First-principles data

optB86b-vdW predicts that molybdenum mononitride in I4/mmm, tetragonal (remark: doubtful: the k-mesh, or the interpolation on it, may be too coarse) has a density of states within about 0.2 eV of the Fermi energy of 0.457 states/eV per atom.

PBE+D3(BJ) gives VSnSe4 in P-3m1 (+1.5% uniaxial strain along [11-20], other dimensions held) a density of states within about 0.2 eV of the Fermi energy of 0.455 states/eV per atom, a spin polarisation of the electronic states near the Fermi level of 70.43 %, a maximum spin magnetic moment on a single atom of 1.276 μ_B, a ΔE vs. the undeformed cell of 1.473 meV atom⁻¹ and a tension-positive uniaxial stress of 1.329 GPa.